DFT results

With r²SCAN+rVV10, we obtain for tetragonal (P42/nmc) ZrO2 (clamped to the polar phase's (101) plane at +2% biaxial strain, in its own lowest orientation) a mean in-plane stress (positive if tensile) of 4.4 GPa.